With MACE-MPA-0 (machine-learned potential), we obtain for the (001) facet of monoclinic SrYO (C2/m) (7.8 Å thick layer) a γ_surf of 0.4 J/m2.

With MACE-MPA-0 (machine-learned potential), we obtain for the (001) facet of tetragonal Sr2AlO4 (I4/mmm) (12.4 Å thick layer) a γ_surf of 0.6 J/m2.